First-principles data

Q: What does transition-state theory on r2SCAN+rVV10 give for the reaction O-H* + Si3H8 → O-SiH(SiH3)2* + H2 on methylated amorphous SiO2 (a model of SiOCH), with 2.8 Si-CH3 and 1.4 OH per nm² (1.45 nm² cell, gas at 10 Pa) (remark: not checked against measurements; one patch of a glass that a learned potential made; the slab may have a lower form)?
A: The log10 of the pre-exponential factor for product desorption in s⁻¹ at 250 °C is 12.5 and the log10 of the desorption rate constant of the gaseous product in s⁻¹ at 250 °C is 12.9.